r²SCAN run on HfVO4 (space group #14) (remark: doubtful: it includes the strain energy of another functional's geometry) finished: heat of formation = -3.12 eV/atom
GGA-PBEsol run on WNbS2Te2 (space group #187) (remark: doubtful: it includes the strain energy of another functional's geometry) finished: heat of formation = -0.61 eV/atom
GGA-PBE run on Cd2AsBr (space group P3m1) finished: heat of formation = -0.38 eV/atom
DFT-LDA run on ordered InSe0.5S0.5 (space group #160) finished: heat of formation = -0.56 eV/atom